Calculated properties

IrSbP (P21/c) / HSE06 / cell volume per atom: 18.3 Å3/atom
Sc2AuAl (P4/mmm) / PBEsol / cell volume per atom: 19.1 Å3/atom